{"formula": "GeAsTe(100)", "sg": "C2/m, monoclinic", "xc": "r2SCAN+rVV10", "E_surf [J/m2]": 0.20}
{"formula": "silver antimonide (Ag₃Sb)", "sg": "Pmmn, orthorhombic", "case": "(100) face", "xc": "DFT (r2SCAN)", "E_surf [J/m2]": 0.55}
{"formula": "HfZr₇ intermetallic", "sg": "P6̄m2, hexagonal", "case": "(303̄1) face", "xc": "DFT (r2SCAN)", "E_surf [J/m2]": 1.81}
{"formula": "Ca3IrO6", "sg": "R-3", "case": "(21-34) surface", "xc": "DFT (r2SCAN)", "E_surf [J/m2]": 1.14}
{"formula": "inverse spinel Zn₂SnO₄(103)", "sg": "P4₁22, tetragonal", "xc": "r2SCAN+rVV10", "remark": "may be polar", "E_surf [J/m2]": 1.62}
{"formula": "magnesium cadmium telluride (MgCd₃Te₄)", "sg": "Amm2, orthorhombic", "case": "(100) face", "xc": "r2SCAN+rVV10", "E_surf [J/m2]": 0.40}
{"formula": "Li₂CdGeS₄(010)", "sg": "Pmn2₁, orthorhombic", "xc": "r2SCAN+rVV10", "E_surf [J/m2]": 0.36}
{"formula": "MnP-type PdGe", "sg": "Pnma", "case": "(101) surface", "xc": "DFT (r2SCAN)", "E_surf [J/m2]": 1.20}
{"formula": "Mg₂Sn₂AsP₃(100)", "sg": "C2, monoclinic", "xc": "r2SCAN+rVV10", "E_surf [J/m2]": 0.96}
{"formula": "TaMo₂Be₂ intermetallic", "sg": "P4/mbm, tetragonal", "case": "(110) face", "xc": "DFT (r2SCAN)", "E_surf [J/m2]": 3.23}
{"formula": "barium sulfide (Ba₂S₃)", "sg": "I4₁md, tetragonal", "case": "(101) face", "xc": "r2SCAN+rVV10", "remark": "may be polar", "E_surf [J/m2]": 0.67}
{"formula": "Sc₂AsS(101̄4)", "sg": "R3̄m, rhombohedral", "xc": "DFT (r2SCAN)", "E_surf [J/m2]": 0.66}
{"formula": "CoCu₃Al₄ intermetallic", "sg": "P4/mmm, tetragonal", "case": "(104) face", "xc": "DFT (r2SCAN)", "E_surf [J/m2]": 1.32}
{"formula": "hafnium indium oxide (Hf₃InO)", "sg": "Cmcm, orthorhombic", "case": "(010) face", "xc": "DFT (r2SCAN)", "E_surf [J/m2]": 1.61}
{"formula": "strontium aluminum oxide (Sr₂Al₆O₁₁)", "sg": "Pnnm, orthorhombic", "case": "(010) face", "xc": "DFT (r2SCAN)", "E_surf [J/m2]": 1.63}
{"formula": "vanadium tungsten oxide (V₂WO₈)", "sg": "Cm, monoclinic", "case": "(010) face", "xc": "DFT (r2SCAN)", "E_surf [J/m2]": 0.81}
{"formula": "Na₄PbBi₃ intermetallic", "sg": "Pmma, orthorhombic", "case": "(110) face", "xc": "r2SCAN+rVV10", "E_surf [J/m2]": 0.45}
{"formula": "silver magnesium indium selenide (AgMg₂InSe₄)", "sg": "Cm, monoclinic", "case": "(201̄) face", "xc": "r2SCAN+rVV10", "E_surf [J/m2]": 0.51}
{"formula": "potassium lutetium zinc telluride (KLuZnTe₃)", "sg": "Cmcm, orthorhombic", "case": "(130) face", "xc": "r2SCAN+rVV10", "E_surf [J/m2]": 0.41}
{"formula": "HgSiN₂(210)", "sg": "Pna2₁, orthorhombic", "xc": "DFT (r2SCAN)", "E_surf [J/m2]": 1.33}
{"formula": "Ta₂GaC MAX phase(101̄0)", "xc": "DFT (r2SCAN)", "E_surf [J/m2]": 2.06}
{"formula": "cadmium zinc selenide (Cd₃ZnSe₄)", "sg": "P4̄3m, cubic", "case": "(310) face", "xc": "DFT (r2SCAN)", "remark": "perhaps lowered by a distortion", "E_surf [J/m2]": 0.50}
{"formula": "Ba₂Si₅N₈(101)", "sg": "Pmn2₁, orthorhombic", "xc": "DFT (r2SCAN)", "remark": "may be polar", "E_surf [J/m2]": 1.97}
{"formula": "Ge₂Te₃(011̄8)", "sg": "R3̄m, rhombohedral", "xc": "r2SCAN+rVV10", "E_surf [J/m2]": 0.33}
{"formula": "palladium telluride (Pd₅Te)", "sg": "C2/m, monoclinic", "case": "(001) face", "xc": "r2SCAN+rVV10", "E_surf [J/m2]": 1.48}
{"formula": "Sc4O", "sg": "Cmce", "case": "(010) surface", "xc": "DFT-PBEsol", "E_surf [J/m2]": 1.23}
{"formula": "zirconium rhodium germanide (ZrRh₆Ge₄)", "sg": "P6̄m2, hexagonal", "case": "(112̄1) face", "xc": "DFT (r2SCAN)", "E_surf [J/m2]": 1.74}
{"formula": "MnFeAl intermetallic", "sg": "P4/nmm, tetragonal", "case": "(001) face", "xc": "DFT (r2SCAN)", "E_surf [J/m2]": 2.02}
{"formula": "Zn₄Ge₂O₇(O₃)", "sg": "Imm2, orthorhombic", "case": "(110) face", "xc": "DFT (r2SCAN)", "E_surf [J/m2]": 0.96}
{"formula": "scandium nickel silicide (Sc₂NiSi)", "sg": "Amm2, orthorhombic", "case": "(001) face, spin polarisation off", "xc": "r2SCAN+rVV10", "E_surf [J/m2]": 1.26}
{"formula": "praseodymium chromium selenide (PrCrSe₃)", "sg": "Pnma, orthorhombic", "case": "(001) face", "xc": "r2SCAN+rVV10", "E_surf [J/m2]": 0.88}
{"formula": "Mg₂SnGeN₄(010)", "sg": "Pmn2₁, orthorhombic", "xc": "DFT (r2SCAN)", "E_surf [J/m2]": 1.36}